Computed values

Within r2SCAN+rVV10, Al adatom on freestanding monolayer 1T-SnS2 (remark: a further charge may be stable) is found to have a charge state with the lowest formation energy at midgap EF of 1 e.

an adatom of Ni on free-standing monolayer WS2 (2H) under 4% biaxial tension was studied in r2SCAN+rVV10, where its charge state with the lowest formation energy at midgap EF equals 0.00 e.

Within dielectric-dependent range-separated hybrid r2SCAN, an adatom of Fe on free-standing monolayer h-BN is found to have a charge state with the lowest formation energy at midgap EF of 0.00 e, a most positive thermodynamically stable charge of 1 e and a most negative thermodynamically stable charge of -1 e.

Within rev-vdW-DF2, a complex of two neighboring O_Se defects, one in each Se plane, in free-standing single-layer 2H-MoSe2 is found to have a charge state with the lowest formation energy at midgap EF of 0.00 e.